Simulation summary

According to PBEsol+DMFT, Al2Co2IrMn2Pd (Imma) has a highest long-lived on-site d-electron moment in the paramagnetic (PM) phase of 3.606 μB and a largest unscreened (instantaneous) d-shell local moment of 3.756 μB.